{"formula": "LaScAl2O6", "sg": "P4/mmm", "xc": "PBEsol", "lowest optical phonon at the zone centre (negative if imaginary) [cm⁻¹]": -239.1}
{"formula": "K2TiN2", "sg": "P-3m1", "case": "+1.2% isotropic strain within the (0001) plane", "xc": "HSE06", "volume [Å³ per atom]": 18.9}
{"formula": "La5ScAs6", "sg": "C2/m", "xc": "PET-OMAD-S (machine-learned potential)", "shear modulus (Hill average) [GPa]": 20.60, "Young's modulus (Hill average) [GPa]": 55.64, "Poisson's ratio (Hill average)": 0.351, "longitudinal speed of sound in a polycrystal [km/s]": 3.867, "transverse speed of sound in a polycrystal [km/s]": 1.854, "elastic Debye temperature [K]": 205.7}
{"formula": "Ba2SrCaP2O", "sg": "Cmcm", "xc": "TPSS", "remark": "doubtful: it includes the strain energy of another functional's geometry", "energy relative to the Immm order [meV/atom]": -8.149}
{"formula": "Sn2GePb", "sg": "P-6m2", "case": "-0.8% isotropic strain within the (10-10) plane", "xc": "SevenNet-0 (machine-learned potential)", "volume [Å³ per atom]": 35.1}
{"formula": "Ti5SSe9", "sg": "P3m1", "xc": "r2SCAN+D3(BJ)", "formation energy [eV per atom]": -1.33}
{"formula": "nickel tantalate", "sg": "Cmmm", "xc": "r2SCAN", "remark": "not the ground state", "calculated band gap [eV]": 1.41}
{"formula": "Au2CdSiS4", "sg": "I-42m", "xc": "PBEsol", "remark": "without LO-TO splitting", "highest zone-center phonon frequency [cm⁻¹]": 472}